Crystal	Symmetry	Functional	Calculated E_g [eV]	expt.
silver manganese tin sulfide Ag2MnSnS4	I-42m	HSE	1.53	Ag2MnSnS4 (monoclinic): band gap 2.0 eV